Q: What does RPBE give for the symmetric tilt boundary Σ99 (557)[1-10] in Rh (fcc) (remark: not checked against measurements)?
A: The work of separation is 2.90 J/m².

Q: What does DFT-r2SCAN give for the [1-10]-axis Σ3 (22-1)/(001) asymmetric tilt CSL boundary in W (bcc) (remark: not checked against measurements)?
A: The work of separation is 6.38 J/m².

Task: estimate the RPBE result for the coincidence interface of RuAl(110) with Al-terminated α-Al2O3(0001) (8:5 heterointerface supercell, azimuthal angle 0°, misfit strain of 2.3% and 0.3% accommodated in Al2O3) (remark: the same calculation in r2SCAN missed its lab check; an idealized interface; a lower structure may exist; the conductor's atoms have changed the termination; the work of separation splits a layer arbitrarily; the interface was relaxed in a higher electronic state; its electronic or magnetic state is unsure).
Answer: work of separation (each face keeping its interfacial atoms) 1.96 J/m²

Q: What does DFT-r2SCAN give for the (121) twin boundary of monoclinic HfO2 (remark: not checked against measurements)?
A: The work of separation is 2.17 J/m².

Task: estimate the RPBE result for the Σ15 (5-12)[11-2] symmetric tilt grain boundary in bcc Fe (remark: not checked against measurements).
Answer: work of separation 3.09 J/m²

Task: estimate the RPBE result for the Σ9 (110)/(-7-78)[1-10] asymmetric tilt grain boundary in bcc Ta (remark: not checked against measurements; may depend on the cell's size).
Answer: work of separation 3.53 J/m²

Q: What does DFT-PBEsol give for Re (hcp) bicrystal with a (20-21) symmetric tilt boundary, rotation axis [1-210] (remark: not checked against measurements)?
A: The work of separation is 6.14 J/m².

Task: estimate the DFT-HSE06 result for the Σ3 (111)[1-10] symmetric tilt grain boundary in rock-salt MgO (remark: not checked against measurements).
Answer: work of separation 4.07 J/m²